Simulation summary

crystal; space group; case; theory; result
HfCd2SiN4; Pc; -; GGA-PBE; "density 7.227 g/cm³; mean distance to the nearest neighbour 1.961 Å; lattice constant a 5.612 Å; lattice constant b 6.995 Å; lattice constant c 5.707 Å; β of the conventional cell 90.42 °"
CuVBr2F; P2/m; at a pressure of 2.5 GPa; r²SCAN; "longest distance from Cu to its first shell of neighbours 2.525 Å; change in volume -4.870 %"
Sn2ZnMgO6; R3; (0001) in-plane biaxial strain of +3.6%; SevenNet-0 (machine-learned potential); volume 12.3 Å³/atom
NbGaPb2O6; Amm2; -; GGA-PBE; mean electron effective mass 2.23 m_e